DFT (PBEsol) predicts that the (11-20) surface plane of Ir-Co-Al compound Ir$_2$CoAl (space group P3m1) (film 6.8 angstroms in thickness) has a mean distance to the nearest neighbour of 2.453 Å, a distance between the film's outermost nuclei of 5.645 Å and a shortest distance between two atoms of 2.365 Å. r2SCAN meta-GGA gives the (110) surface plane of Fe-Co-Ni compound Fe$_2$CoNi$_4$ (space group I4/mmm) (film 5.2 angstroms in thickness) a mean distance to the nearest neighbour of 2.431 Å, a distance between the film's outermost nuclei of 3.698 Å and a shortest distance between two atoms of 2.414 Å. r2SCAN meta-GGA gives the (0001) surface plane of Co-Pt-Ni compound Co$_2$PtNi$_3$ (space group R-3m) (film 18.5 angstroms in thickness) a mean distance to the nearest neighbour of 2.490 Å, a distance between the film's outermost nuclei of 16.70 Å and a shortest distance between two atoms of 2.469 Å. r2SCAN meta-GGA predicts that the (10-10) surface plane of titanium cobalt silicide Ti$_2$Co$_3$Si (space group P6$_3$/mmc) (film 8.3 angstroms in thickness) has a mean distance to the nearest neighbour of 2.396 Å, a distance between the film's outermost nuclei of 7.070 Å and a shortest distance between two atoms of 2.264 Å. r2SCAN meta-GGA gives the (010) surface plane of Ir-Pt compound Ir$_2$Pt (space group Cmcm) (film 11.6 angstroms in thickness) a mean distance to the nearest neighbour of 2.672 Å, a distance between the film's outermost nuclei of 9.635 Å and a shortest distance between two atoms of 2.626 Å. r2SCAN meta-GGA gives the (110) surface plane of Mg-Pt-Pd compound Mg$_3$PtPd (space group Cmcm) (film 8.8 angstroms in thickness) a mean distance to the nearest neighbour of 2.623 Å, a distance between the film's outermost nuclei of 8.481 Å and a shortest distance between two atoms of 2.552 Å. r2SCAN meta-GGA predicts that the (110) surface plane of Y-Zn-Ga compound Y$_3$Zn$_2$Ga (space group P4/mmm) (film 7.5 angstroms in thickness) has a mean distance to the nearest neighbour of 3.028 Å, a distance between the film's outermost nuclei of 5.024 Å and a shortest distance between two atoms of 2.994 Å. DFT (PBEsol) gives the (10-10) surface plane of Ba$_3$MnSb$_2$O$_6$ (space group P-3m1) (film 5.0 angstroms in thickness) a mean distance to the nearest neighbour of 2.093 Å, a distance between the film's outermost nuclei of 4.095 Å and a shortest distance between two atoms of 1.835 Å. r2SCAN meta-GGA gives the (11-20) surface plane of niobium carbide Nb$_2$C (space group P-3m1) (film 7.8 angstroms in thickness) a mean distance to the nearest neighbour of 2.118 Å, a distance between the film's outermost nuclei of 6.106 Å and a shortest distance between two atoms of 2.084 Å. r2SCAN meta-GGA predicts that the (101) surface plane of Sc-Mo-Al compound ScMo$_2$Al$_4$ (space group I4/mmm) (film 12.3 angstroms in thickness) has a mean distance to the nearest neighbour of 2.621 Å, a distance between the film's outermost nuclei of 10.84 Å and a shortest distance between two atoms of 2.457 Å. r2SCAN meta-GGA predicts that the (110) surface plane of V-Mo-Pd compound V$_2$MoPd (space group P4/mmm) (film 4.3 angstroms in thickness) has a mean distance to the nearest neighbour of 2.424 Å, a distance between the film's outermost nuclei of 2.107 Å and a shortest distance between two atoms of 2.379 Å. r2SCAN meta-GGA predicts that the (100) surface plane of TiSiNbGe$_3$ (space group C2) (film 4.3 angstroms in thickness) has a mean distance to the nearest neighbour of 2.604 Å, a distance between the film's outermost nuclei of 2.953 Å and a shortest distance between two atoms of 2.569 Å. r2SCAN meta-GGA gives the (110) surface plane of Zr-Al compound Zr$_2$Al$_3$ (space group P4/m) (film 14.0 angstroms in thickness) a mean distance to the nearest neighbour of 2.839 Å, a distance between the film's outermost nuclei of 12.99 Å and a shortest distance between two atoms of 2.724 Å. DFT (PBEsol) predicts that a slab model of the (110) surface of Au-Ag compound AuAg$_8$ (~12 Å thick ({100} of the parent cubic lattice), outermost Ag replaced by In) has a mean distance to the nearest neighbour of 2.869 Å, a height between the outermost atoms of 12.52 Å and a distance from a replaced site to the nearest atom of the rest of the film of 2.854 Å. r2SCAN+D3(BJ) gives a sheet of InSb2Se (space group R3m) (2 layers) a mean distance to the nearest neighbour of 2.784 Å, a height between the outermost atoms of 13.12 Å and a mean spacing of the layers of 7.874 Å. r2SCAN meta-GGA predicts that the (010) surface plane of lead tin selenide PbSn$_5$Se$_6$ (space group C2/m) (film 12.7 angstroms in thickness) has a mean distance to the nearest neighbour of 2.781 Å, a distance between the film's outermost nuclei of 11.10 Å and a shortest distance between two atoms of 2.737 Å.